Simulation summary

crystal & space group & method & result \\
\hline
Bi$_{3}$IrRh$_{2}$Zr$_{3}$ & Cc, monoclinic & DFT-HSE06 & calculated smallest valence-to-conduction band separation at the same k-point 1.50 eV \\
Ba2SrPb2O7 & Cm & DD-r2SCANH with spin-orbit coupling & DD-r²SCANH direct–fundamental gap difference E$_{g}$,dir − E$_{g}$ 0.03 eV \\
EuSO4·H2O & P1 & r2SCAN+U, with Eu²⁺ and U = 5 eV & lowest-lying empty 4f level position calculated with r2SCAN + Hubbard U 13.3 eV; uppermost filled 4f level position calculated with r2SCAN + Hubbard U 2.5 eV \\
AuLiI$_{4}$ & P2$_{1}$/c, monoclinic & r2SCAN+rVV10 & ΔE$_{f}$ -0.50 eV/atom \\
AgNaF$_{4}$ & I4/mcm, tetragonal & DFT-PBE & calculated smallest valence-to-conduction band separation at the same k-point 1.55 eV \\
OsCrCu$_{2}$O$_{6}$ & R3, rhombohedral & DFT-r2SCAN & density ρ 7.70 g/cm³; cohesive energy E$_{c}$ 4.84 eV/atom; total DOS at the Fermi energy 0.226 per eV per atom \\
MgRh6Si4 & P-6m2 & DFT-r2SCAN & density ρ 8.12 g/cm³; energy above the convex hull of competing phases -12 meV/atom; cohesive energy E$_{c}$ 5.67 eV/atom; total DOS at the Fermi energy 0.33 per eV per atom \\
NiSbO$_{4}$ & I4$_{1}$md, tetragonal & r2SCAN+U & density ρ 6.37 g/cm³; energy above the convex hull of competing phases 65 meV/atom; total DOS at the Fermi energy 0.03 per eV per atom \\